Formula; Case; Theory; Remark; Specific resistance added to the clean boundary's [fΩ m²]; Specific resistance [fΩ m²]; Mean electron reflection probability [%]; Landauer conductance per area [×10¹⁵ S/m²]
solute Ta at the Σ11 (332) [1-10] symmetric tilt boundary of a bcc Mo bicrystal; dopant on Mo site, 4.3 dopant atoms/nm²; PBEsol + Landauer transport; "the same calculation in r2SCAN missed its lab check on pure metals' clean boundaries; may not be converged"; -0.035; 0.850; 51.4; 0.6050
Sn at the (10-12)[1-210] symmetric tilt boundary in hexagonal close-packed Ru; dopant on Ru site, 2.92 dopant atoms/nm²; LAK + Landauer transport; "the same calculation in r2SCAN missed its lab check on pure metals' clean boundaries; may not be converged"; 0.104; 0.654; 53.3; 0.8149